DFT results

| formula | case | theory | remark | result |
|---|---|---|---|---|
| neutral Ar atom interacting with a neutral Mo atom in vacuum | lowest-lying electronic state obtained | scalar-relativistic r2SCAN | - | highest occupied molecular orbital energy at a separation of 0.6 Å -4.73 eV; highest occupied molecular orbital energy at a separation of 0.7 Å -4.78 eV; highest occupied molecular orbital energy at a separation of 0.8 Å -4.50 eV; highest occupied molecular orbital energy at a separation of 0.9 Å -4.86 eV; highest occupied molecular orbital energy at a separation of 1 Å -4.48 eV; highest occupied molecular orbital energy at a separation of 1.1 Å -4.67 eV |
| 6-cation-layer free-standing (10$\bar{1}$0) slab of hexagonal wurtzite ZnO (P63mc) | (2×1) surface cell of 34 Å², 5 H$_{2}$O adsorbed per side | one-shot HSE06 on r2SCAN+rVV10 orbitals and geometries | not checked against measurements | 0 K formation energy E$_{form}$ relative to wurtzite bulk (P63mc) and H$_{2}$O(g) -160.7 meV per cation |
| ZrO$_{2}$ in the polar orthorhombic Pca2_1 structure with Al replacing 6.25% of the cations and O vacancies on 1.56% (compensating) and 3.12% (uncompensated) of the O sites | cell relaxed to zero stress, single Zr$_{30}$Al$_{2}$O$_{61}$ SQS, all units switched together via the tetragonal structure | r2SCAN+rVV10 | not checked against measurements | energy barrier for polarization reversal 73.6 meV per formula unit; total energy change on polarization reversal with the dopant configuration frozen 72.3 meV per formula unit; spontaneous polarization P$_{s}$ (half the switched charge along c) 48.8 μC/cm2 |
| amorphous mixed oxide of indium, gallium and zinc in the atomic proportions 1:3:2 | O vacancy (charge +1; the missing O was bonded to 2 In, 1 Ga and 1 Zn; nearest metals In at 2.0 Å, In at 2.0 Å, Ga at 2.2 Å, Zn at 2.5 Å and Zn at 3.6 Å) | HSE06 on r2SCAN geometries | not checked against measurements; a learned potential made the glass; this form is never the stable one in HSE06 | standard deviation of the complete electron paramagnetic resonance line shape from hyperfine coupling to indium, gallium and hydrogen nuclei 427.0 mT; root-mean-square width of the entire electron spin resonance spectrum arising from indium, gallium and hydrogen hyperfine interactions (neglecting the nucleus that broadens it most) 109.4 mT; unpaired-spin participation ratio relative to the cell size (about 170 atoms) 0.040 |
| 2L MoSe$_{2}$ (3R, AbA/BcB) | P$_{⊥}$ = 0.5 GPa, sites bottom → top, anions uppercase | HSE06-D3(BJ) on r2SCAN+rVV10 geometries | not checked against measurements | potential step ΔV (upper minus lower vacuum) -53.5 mV |
| reaction AlH2(Me-amd)* → AlH(Me-amd)* + H* on Al/Ir-terminated IrAl(110) | Me-amd: N,N'-dimethylacetamidinate | rev-vdW-DF2 | - | d$_{TS}$(Al-H), breaking bond 2.81 Å; absolute value of the transition-state imaginary frequency, frozen slab 411 1/cm; net adsorbate charge at the transition state from Bader analysis 0.96 e; ZPVE correction to the forward barrier height -0.06 eV |
| H_i defect in amorphous Ga-Zn oxide, cation ratio Ga:Zn = 5:1 | mean across sites | r2SCAN + transition-state theory | a learned potential made the glass; not checked against measurements | log10(k/s⁻¹) for the lowest-barrier proton transfer between O atoms at 100 °C, q = +1 5.1; log10(k/s⁻¹) for the lowest-barrier proton transfer between O atoms at 250 °C, q = +1 7.4; log10(k/s⁻¹) for the lowest-barrier proton transfer between O atoms at 400 °C, q = +1 8.6 |
| pseudomorphic V/θ-TaN(0001) with a clean, Ta-terminated substrate | - | rev-vdW-DF2 | the same calculation in r2SCAN+rVV10 missed its lab check on wetting; a layer relaxed to another structure in this method | film growth energy per atom for ML 1 with unstrained bulk metal as the reference (negative sign = wetting) 0.21 eV; ΔE per atom for adding monolayer 2 from unstrained bulk metal -0.09 eV; ΔE per atom for adding monolayer 3 from unstrained bulk metal 0.25 eV; change in surface energy on adding the first monolayer, relative to the bulk metal 0.44 J/m2 |
| InGaZnO$_{4}$ (amorphous, low density, 5.24 g/cm³) | Ga atom (bonded to 4 O; 3.42 Å from the defect) at interstitial H (charge -1; as H on metal; nearest metals In at 1.8 Å, In at 1.9 Å, Zn at 2.6 Å, Ga at 2.8 Å and In at 3.4 Å) | HSE06 on r2SCAN geometries | such values missed their lab check; a learned potential made the glass; usually not the lowest form at this charge; includes a lasting rearrangement of the glass | nuclear quadrupole coupling constant C_Q of ⁷¹Ga 13.4 MHz |
| Ru(0001) (clean surface) | MoCl5 adsorbed on a full inhibitor layer of butanal (bound by butanal → C4H7O* + ½ H2; 3.8 per nm²), less one molecule per cell,, lateral cell area 1.57 nm², under 10 Pa of gas | transition-state theory on rev-vdW-DF2//r2SCAN+rVV10 | not checked against measurements; the inhibitors move aside, over an unknown barrier; with estimated vibrations | log₁₀ of the equilibrium fractional surface coverage of the undissociated molecule at 400 °C, reactions excluded 0.0 |
| wurtzite CoO(0001) with 5.7 bridging OH per nm² (a model of cobalt's native oxide) | reaction [C6H6N]* + Hf(NMe2)4 → NMe2* + [C6H6N]Hf(NMe2)3 (Hf(NMe2)4 = tetrakis(dimethylamido)hafnium) at a full inhibitor layer of aniline (bound by aniline + OH* → C6H6N* + H2O; 3.6 per nm²), less one molecule per cell,, 1.40 nm² cell | r2SCAN+rVV10 | not checked against measurements; a higher saddle may lie on the way; from a constrained structure, not a true saddle; the products lie above the transition state; the top may be a constrained point on the way into the layer | saddle-point energy relative to the isolated reactants -0.56 eV |
| OH-terminated amorphous SiO$_{2}$ (4.1 OH nm⁻²) | etch step (*O)3SiF + MeOH(g) → (*O)2SiF(OCH3) + *OH (MeOH breaking the Si-O back bond), site: Si, initial bonds: F 1.58 Å, O 1.60 Å, O 1.61 Å, O 1.63 Å, bond broken: 1.63 Å, cell area: 1.45 nm² | r2SCAN+rVV10 | one patch of a glass that a learned potential made; one site of one small amorphous model; the reference surface relaxed to a lower form; the surface is metastable, as it has a lower form | Si-O distance at the transition state (a bond that the reaction forms) 1.82 Å; O-H distance at the transition state (a bond that the reaction forms) 1.12 Å; scissile O–H bond length in the transition structure 1.32 Å; scissile Si–O bond length in the transition structure 1.84 Å; lower limit of the transition-state imaginary vibrational frequency 759 1/cm |
| adlayer of SiH on the Si termination of C54-structured TiSi$_{2}$(111) | surface cell area 1.36 nm² | r2SCAN+rVV10//rev-vdW-DF2 | not checked against measurements; the surface itself rearranges | integral formation energy per adsorbate at 6.6 nm⁻², SiH$_{4}$(g)/H$_{2}$(g) references -0.35 eV; integral formation energy per adsorbate at 8.8 nm⁻², SiH$_{4}$(g)/H$_{2}$(g) references -0.35 eV; integral formation energy per adsorbate at 11.0 nm⁻², SiH$_{4}$(g)/H$_{2}$(g) references -0.26 eV; integral formation energy per adsorbate at 13.2 nm⁻², SiH$_{4}$(g)/H$_{2}$(g) references -0.12 eV |
| neutral Si atom interacting with a neutral Y atom in vacuum | most stable electronic state found, E = 0 for the dissociated atoms | scalar-relativistic CCSD(T) | not checked against measurements | interaction potential at an internuclear distance of 0.6 Å 618.7 eV; interaction potential at an internuclear distance of 0.7 Å 377.6 eV; interaction potential at an internuclear distance of 0.8 Å 248.0 eV; interaction potential at an internuclear distance of 0.9 Å 168.5 eV; interaction potential at an internuclear distance of 1 Å 113.8 eV; interaction potential at an internuclear distance of 1.1 Å 75.54 eV |
| baddeleyite-type hafnium oxide | complex formed by an interstitial F atom and a N-for-O substitution, charge -1, spin 1/2, on the O site with 3 Hf at a mean 2.08 Å, about C1 symmetry, nucleus: Hf with 7 O at 2.05 to 2.31 Å and 1 F at 2.20 Å, 4.19 Å from the atom with the most spin | HSE | this charge is never the stable one; the isotropic part lacks core polarization | ¹⁷⁷Hf principal hyperfine coupling constant (smallest in magnitude) 4.27 MHz; intermediate-magnitude principal value of the ¹⁷⁷Hf hyperfine tensor 4.43 MHz; principal component of A(¹⁷⁷Hf) with the largest absolute value 6.63 MHz |
| third transition state in the aqueous cleavage of the Si-O bond of SiF3-OSi(CH3)3 (a cluster model of a silylated oxide or low-k film) by HF2⁻ | 3 further explicit waters, etchant at 1 mol/L, associative path; at this point: Si-O breaks | B3LYP-D4/C-PCM | - | Si–O_LG distance (LG: leaving group) 3.137 Å; imaginary frequency (absolute value) 46 1/cm |
| interstitial N at the coincidence interface of tetragonal MoSi2(110) with N-terminated wurtzite AlN(000-1) | one solute atom per 0.71 nm², matched at 4:9 surface cells, rotated by 0.1°, AlN strained by -2.8% and -3.1% | RPBE | not checked against measurements; an idealized interface, with no sites tried inside the AlN | lowest segregation energy relative to an interstitial site in bulk MoSi$_{2}$ (negative = favored) -3.45 eV |
| freestanding (001)-oriented ZrO$_{2}$ thin film 6 cation layers thick, cut from the ferroelectric orthorhombic Pca2_1 phase | unpassivated film, in-plane lattice biaxially strained by +1.5%, c is the polar axis, surface names follow its pre-relaxation polarization | r2SCAN+rVV10 | not checked against measurements | energy of the equally strained parent crystal relative to the unstrained bulk monoclinic (P21/c) phase 55.2 meV per cation |
| Co(PF$_{2}$)(PF$_{3}$)$_{2}$* dissociation into Co(PF$_{3}$)$_{2}$* and PF$_{2}$* on the Al/Co-terminated CoAl(110) surface | - | harmonic transition-state theory on r2SCAN+rVV10//rev-vdW-DF2 | the same calculation in rev-vdW-DF2 missed its lab check on barriers; the program warned about an electronic state; the energy of spin polarization is rev-vdW-DF2's; no saddle, as the path falls straight to the products; the slab's lower magnetic state isn't used | log10 k$_{fwd}$ (s⁻¹) at 200 °C 6.4; log10 k$_{fwd}$ (s⁻¹) at 300 °C 7.4; log10 k$_{fwd}$ (s⁻¹) at 400 °C 8.2 |
| Si(110) surface with its remaining dangling bonds terminated by H | reaction SiCl4(g) → SiCl3* + Cl* (dissociative adsorption) at two top atoms that surface each other across a trough (bare Si and bare Si), 1.25 nm² surface cell | r2SCAN+rVV10 | - | R(Si-Si) in the transition-state geometry, new bond 3.36 Å; TS distance between the Cl and Si atoms that become bonded 2.66 Å; TS bond length of the Si–Cl bond that is cleaved 2.13 Å; lower limit of the transition-state imaginary frequency 123 1/cm |
| gaseous C5F10O | name: perfluoro(3-methyl-2-butanone) | ωB97M-V//ωB97X-D3(BJ) | - | E(cation, optimized) − E(cation, neutral geometry) -0.50 eV; energy change on structural relaxation of the anion after vertical electron attachment -0.68 eV |
| F replacing O at the 180° (100) DW in tetragonal-phase PbTiO$_{3}$ | pseudomorphic to SrTiO$_{3}$, q = +1, defect coordinates (0.5, 0, 0.5) referred to the non-polar parent structure, defect coverage of one per 65 Å² of wall | PBEsol on r2SCAN+rVV10 geometries | not checked against measurements; uncorrected for its images' field, which can attract the wall | domain-wall binding energy of the defect (positive = bound) 0.086 eV; absolute energy difference between the two domains 0.001 eV |
| amorphous HfF$_{4}$ | reaction Hf* + 4 F* + 4 Sn(acac)2(g) → Hf vacancy + Hf(acac)4(g) + 4 SnF(acac)(g) at a top Hf atom (originally bonded to 6 F), 1.39 nm² surface cell | rev-vdW-DF2//r2SCAN+rVV10 | r2SCAN+rVV10 missed its lab check on which materials etch; one site of one small amorphous model | overall reaction energy per atom removed 1.53 eV |
| gas-phase dissociative electron attachment e⁻ + CrMe2 → CrMe⁻ + CH3 | - | CCSD(T)//ωB97X-D3(BJ) | not checked against measurements; spin-contaminated | E$_{th}$ (thermochemical, 0 K) 1.52 eV |
| the aqueous cleavage of the Si-Si bond of SiH(SiH3)2-SiH3 (a cluster model of silicon) by NH3 | 3 further explicit waters, etchant at 1 mol/L, an alternative to the lowest path found, direct path with no adduct | r2SCAN-D4/SMD//B3LYP-D4 | this method missed its lab check; rough, as a constrained structure stands in for a saddle | ΔG‡ at 25 °C (maximum rise in G from the reactants or any prior minimum) 153.9 kJ mol⁻¹ |
| amorphous SiO$_{2}$ sandwiched between TiN(001) electrodes with 1.7 additional O atoms/nm² | mean line of the regular Ti atoms inside the electrode in a stack | LAK ΔSCF on r2SCAN geometries | one small model of the interface | BE(Ti 2p3/2) from the Fermi level after calibration against a single measured line 454.97 eV |
| gas-phase dissociation HfMe(OMe) → HfMe + OCH3 | - | CCSD(T)//ωB97X-D3(BJ) | not checked against measurements | BDE at 0 K 5.29 eV |
| SiCl4 adsorbed on bare hexagonal La2O3(0001) | coverage 0.83 per nm², intact | ωB97M-V//r2SCAN+rVV10 | not checked against measurements; at best metastable, as a reacted form is lower in r2SCAN+rVV10 | adsorption energy, defined as E(adsorbate/surface) − E(surface) − E(free adsorbate) -1.76 eV |
| H* on Rh(111) with 4.0 pre-adsorbed CO* per nm² | surface cell area 1.01 nm² | rev-vdW-DF2 | - | q$_{ads}$ (Bader) -0.14 e; adsorption-induced work function change 0.00 eV; harmonic ν$_{max}$ of the adsorbate 1141 1/cm |
| amorphous Ga2O3 | O atom (bonded to 3 Ga; 3.39 Å from the defect) at an O vacancy (charge +2; the missing O was bonded to 3 Ga; nearest metals Ga at 2.1 Å, Ga at 2.4 Å, Ga at 3.0 Å, Ga at 3.2 Å and Ga at 3.5 Å) | r²SCAN | not checked against measurements; a learned potential made the glass; the structure isn't a minimum in HSE06; includes a lasting rearrangement of the glass; without the cell's charged background, about 0.2 eV higher per unit of positive charge; with the core hole its sign may differ | initial-state ΔBE(O 1s) vs. the O mean in the defect-free film 0.23 eV; O 1s binding energy shift in the initial-state approximation, relative to the same atom without the defect -0.02 eV |
| a-Si$_{3}$N$_{4}$ with 4.3 NH$_{2}$/nm² and 4.3 NH/nm² | dimethylbis(methylcyclopentadienyl)hafnium adsorbed on a full inhibitor layer of acetic acid (bound by AcOH + NH2* → C2H3O2* + NH3; 4.3 per nm²), less one molecule per cell,, 1.16 nm² supercell | rev-vdW-DF2//r2SCAN+rVV10 | not checked against measurements; crowded by its periodic images; one patch of a glass that a learned potential made; the slab has a lower form | energy of molecular adsorption, with negative values meaning bound -0.84 eV |
| wurtzite-structure Al$_{0.83}$Sc$_{0.17}$N with 4.17% of its cation sites occupied by La | stress-free, one Al$_{38}$Sc$_{8}$La$_{2}$N$_{48}$ SQS, homogeneous ferroelectric reversal along the path through the layered-hexagonal nonpolar reference | r2SCAN+rVV10 | - | mean anion–cation relative displacement 1.154 Å; effective anion charge averaged over the switching path -2.97 e |